Sr3HfTi2Pt6 in Cmmm by DFT-r2SCAN -> average nearest-neighbor distance around Ti (CN = 8) 2.715 angstrom
Zr₄TiV₃As₄ in #12 by DFT-r2SCAN -> average nearest-neighbor distance around Ti (CN = 8) 2.640 angstrom, average nearest-neighbor distance around V (CN = 8) 2.633 angstrom
TiNbCo₂NiAl in #12 by DFT-r2SCAN -> average nearest-neighbor distance around Ti (CN = 8) 2.611 angstrom, average nearest-neighbor distance around Nb (CN = 8) 2.614 angstrom